formula	functional	remark	interfacial work of separation [J/m^2]
LaRu₂(110) deposited on YAlO₃(001)	r2SCAN+rVV10	this method failed a lab check: work of separation	2.06
P-6m2 NbN(10-10) on P2/c MgWO4(11-1)	r2SCAN+rVV10	this method failed a lab check: work of separation	0.904